HfF4(100), reaction Hf* + F* + C2H6(g) → Hf(C2H5)* + HF(g) at a top Hf atom (originally bonded to 6 F), 1.52 nm² cell
functional: rev-vdW-DF2//r2SCAN+rVV10
remark: not checked against measurements
energy of reaction for ligand uptake: 2.21 eV

Si₄₀O₄₀N₁₈C₁₀H₁₄ model of amorphous SiOCN with 11 at.% hydrogen, reaction Si-O + NH3 → Si-NH2 + H-O of one molecule with one Si-O bond, at one 1.64 Å bond picked as typical, with the attacked Si bonded to 4 O, and the leaving O to 2 Si at an angle of 114° to the bond, in the product
functional: r2SCAN+rVV10
remark: the glass is a bond-switching model
Bader effective charge of the Si being attacked: 3.22 e
QTAIM charge of the leaving O atom: -1.51 e
Bader charge of the nitrogen from the molecule: -1.62 e
net atomic charge of the transferred H from Bader analysis: 0.65 e

adsorbate-free Ru(0001), band of the umbrella of CH3 bonded to C (one mode per cell) at the reacting site before the step Et* + H* → C2H6 (earlier: C2H6 dissociates at a bond to H), 1.0 nm² cell
functional: DFT (PBEsol)
remark: not checked against measurements
IR intensity per cell with the field normal to the surface: 1.7 km/mol

polar orthorhombic (Pca21) Hf₀.₅Zr₀.₅O₂ with Sc on 6.25% of the cation sites and compensating vacancies on 1.56% of the O sites, stress-free, one quasi-random Hf15Zr15Sc2O63 cell, uniform polarization reversal with oxygen crossing the cation planes, through Pbcm
functional: r2SCAN+rVV10
average displacement of the anions with respect to the cations: 0.703 Å
Z* of an anion averaged over its travel: -2.02 e

solid Al(NMe3)H3, molecular crystal, space group R3m, 1 formula unit per primitive cell, hypothetical packing copied from the Ga analogue
functional: r2SCAN+rVV10//rev-vdW-DF2
remark: the same calculation in rev-vdW-DF2 missed its lab check on differences between like compounds; the crystal has an imaginary mode
sublimation energy at 0 K without ZPE: 71.4 kJ/mol
ΔH_subl at T = 298 K: 67.5 kJ/mol

elementary step CH₃O* + * → HCHO* + H* on tetragonal MoSi₂(112) with Si termination
functional: optB88-vdW//rev-vdW-DF2
remark: not checked against measurements
ΔE_rxn (species adsorbed separately): 0.34 eV

cubic yttrium(III) oxide, Al-for-Y substitution, on the 8a site with 6 O neighbours at a mean 2.28 Å
functional: hybrid DFT (HSE06)
remark: this charge state isn't settled
dNN(Al–O) at q = 0: 2.04 Å
off-centre displacement of the Al atom at charge 0: 0.01 Å
dNN(Al–O) at q = -1: 1.95 Å
off-centre displacement of the Al atom at charge -1: 0.03 Å
dNN(Al–O) at q = -2: 1.84 Å
off-centre displacement of the Al atom at charge -2: 1.27 Å

silicon (100)-(2×1) with a single chlorine on each dimer atom, after 6.8 Cl per nm² are replaced by fluorine, 1.18 nm² cell
functional: r2SCAN+rVV10
average Bader charge on added F atoms coordinated to 1 Si: -0.87 e
average F–Si bond length of added F bonded to 1 Si: 1.601 Å

gaseous GeMe3F, name: fluorotrimethylgermane
functional: ωB97X-D3(BJ)
zero point energy (ZPE): 3.060 eV

Sc + Bi system (two neutral atoms in free space), lowest electronic state found, classical scattering by the repulsive part of the potential, by centre-of-mass energy
functional: scalar-relativistic r2SCAN
remark: not checked against measurements
MTCS at 100 eV: 5.14 Å²
MTCS at 300 eV: 3.11 Å²
MTCS at 1000 eV: 1.65 Å²
MTCS at 3000 eV: 0.863 Å²

amorphous SiO₂ with a surface Si-CH₃ density of 4.1 nm⁻², etch step (*O)3Si(CH3) + H2O(g) → (*O)3Si(OH) + CH4(g) (H2O replacing CH3), at the Si that starts bonded to O at 1.62, O at 1.64, O at 1.67 and C at 1.85 Å, whose 1.85 Å bond breaks, 1.45 nm² cell
functional: rev-vdW-DF2//r2SCAN+rVV10
remark: not checked against measurements; one patch of a glass that a learned potential made; one site of one small amorphous model
reactant adsorption energy (negative if bound): -0.33 eV

InGaZnO₄ (amorphous), Ga atom (neighbours O at 1.83, 1.87, 1.88 and 1.88 Å; nearest metal Ga at 2.92 Å; 4.43 Å from the defect) at an O vacancy (charge +1; the missing O was bonded to 2 In and 1 Zn; nearest metals In at 1.9 Å, In at 1.9 Å, Zn at 2.9 Å, Zn at 3.4 Å and Ga at 3.6 Å)
functional: DFT (r2SCAN)
remark: a learned potential made the glass; this form is never the stable one in HSE06
s-orbital spin population in the atom's PAW sphere: 0.001 electrons
p spin population ρp inside the atom's PAW sphere: 0.002 electrons
on-site d spin population (PAW sphere): 0.002 electrons

amorphous SiO_x network with stoichiometry x = 1.5 (represented by Si₄₄O₆₆), reaction Si-O + H2O → Si-OH + H-O of one molecule with one Si-O bond, at one 1.6 Å bond picked as typical, with the attacked Si bonded to 4 O, and the leaving O to 2 Si at an angle of 156° to the bond
functional: r2SCAN on r2SCAN+rVV10 geometries
remark: the same calculation in r2SCAN+rVV10 missed its lab check on reaction energies; the glass is a bond-switching model; the attacked bond doesn't fully break
energy of the product minus that of the free molecule plus the empty glass: 0.56 eV

CsCl-type RuSi(110) slab with one W-for-Ru substitution 4.2 Å below its Ru/Si-terminated surface
functional: rev-vdW-DF2
remark: this method missed its lab check on pure metals
substitutional formation energy E_form (W supplied by solid tungsten, Ru removed to solid ruthenium): 1.77 eV

α-aluminium oxide (space group R3̄c, rhombohedral), Si-for-Al substitution
functional: DD-RSH-CAM
dNN(Si–O) at q = +1: 1.76 Å
off-centre displacement of the Si atom at charge +1: 0.06 Å
dNN(Si–O) at q = -1: 1.97 Å
off-centre displacement of the Si atom at charge -1: 0.28 Å

splitting of chemisorbed SiHF into adsorbed SiF and a hydrogen adatom on Si-terminated CoSi₂(111)
functional: r2SCAN+rVV10//rev-vdW-DF2
remark: not checked against measurements
ΔE_rxn (species adsorbed separately): -0.38 eV

gas-phase dissociative electron attachment e⁻ + Co(allyl)(CO)2 → Co(allyl)(CO)⁻ + CO
functional: PBE0-D3(BJ)//ωB97X-D3(BJ)
remark: not checked against measurements; the double hybrid and the other functionals disagree
thermodynamic threshold (T = 0 K): 0.59 eV

monoclinic arsenic(III) selenide (space group C2/m, monoclinic), interstitial Si, in the growth that favours it most, with chemical potentials relative to the elements of -1.1 eV for Si
functional: r2SCAN+rVV10 with HSE06 band edges
remark: a lower state may be missing; not checked against measurements
charge-state +4 formation energy (EF at the VB maximum): 0.38 eV
charge-state +3 formation energy (EF at the VB maximum): 0.85 eV
charge-state +2 formation energy (EF at the VB maximum): 0.46 eV
charge-state +1 formation energy (EF at the VB maximum): 1.24 eV
charge-state 0 formation energy (EF at the VB maximum): 2.04 eV
energy of defect formation with the Fermi level at the gap centre: 1.52 eV

amorphous Ta₂O₅ with 4.7 OH/nm², reaction OH* + EtOH → OEt* + H2O (EtOH = ethanol), 1.27 nm² cell, gas at 10 Pa
functional: transition-state theory on rev-vdW-DF2//r2SCAN+rVV10
remark: this method missed its lab check on sticking probabilities; one patch of a glass that a learned potential made; the slab has a lower form
kB T² d ln k/dT for the reaction from the adsorbed state at 250 °C: 0.56 eV
log10[k(250 °C)/s⁻¹] for the adsorbed precursor state reacting: 7.2
log kb (base 10, backward reaction, s⁻¹) at 250 °C: 9.0
log10 of the reactive sticking coefficient at 250 °C: -1.0

interstitial H near the interface of Hf₀.₅Zr₀.₅O₂/SiO₂ on Si(001), 1.4 Å into the amorphous Hf0.5Zr0.5O2 from interface 3, the second interface of SiO2 with Hf0.5Zr0.5O2, bonded to 1 O at charge +1, bonded to 2 Hf + 1 Zr at charge -1
functional: hybrid DFT (HSE06)
remark: one site in one model
M_tot (spin) for charge state +1: 0.00 μB
length of the shortest bond formed by the H atom, with O, charge state +1: 0.976 Å
IAO partial charge on H (charge state +1): 0.39 e

wurtzite aluminium nitride (space group P6₃mc, hexagonal), Si-for-Al substitution, charge +1, no free-carrier scattering, averaged over directions
functional: HSE06 (partly with r2SCAN force constants) + T-matrix and Boltzmann transport
remark: the same calculation in r2SCAN missed its lab check on dopants that give free carriers; the defect's scattering is probably a little low
300 K lattice thermal conductivity at a defect density of 1E17 cm-3: 340 W/m-K
phonon thermal conductivity at room temperature and a defect density of 1 × 10¹⁸ cm⁻³: 340 W/m-K
κ_lat(300 K) at a defect concentration of 1×10¹⁹ cm⁻³: 336 W/m-K
lattice thermal conductivity at room temperature for a defect concentration of 1 × 10²⁰ cm⁻³: 303 W/m-K
kL (300 K, defect conc. 1e21 cm⁻³): 193 W/m-K

amorphous HfO2 with 6.7 OH per nm², reaction O-H* + HfCl4 → O-HfCl3* + HCl at a full inhibitor layer of butylphosphonic acid (bound by BuPO3H2 + OH* → PC4H10O3* + H2O; 3.3 per nm²), 1.19 nm² cell, gas at 10 Pa
functional: transition-state theory on r2SCAN+rVV10
remark: not checked against measurements; one patch of a glass that a learned potential made; the top may be a constrained point on the way into the layer; with estimated vibrations
log10 of the frequency factor for reaction of the adsorbed molecule in s⁻¹ at 250 °C: 12.4
log10[k(250 °C)/s⁻¹] for the adsorbed precursor state reacting: 3.6

Mo (space group Im-3m), F-O pair (F off-centre on a vacant Mo site and interstitial O), 108-site supercell
functional: PBEsol on rescaled r2SCAN geometries
remark: not checked against measurements; may include binding to the vacancy beside F; the interaction reaches far, so further shells and periodic images may matter
binding energy Eb in the most energetically favorable arrangement identified (positive values indicate attraction): 2.657 eV

gas-phase reaction GaCl2(OiPr) → GaCl2(OH) + propene
functional: PBE0-D3(BJ)
remark: not checked against measurements
molar enthalpy of reaction, Δ_rH_m, at 298 K: 68.9 kJ/mol
molar reaction entropy Δ_rS_m at 298 K and 1 bar: 175 J/(mol K)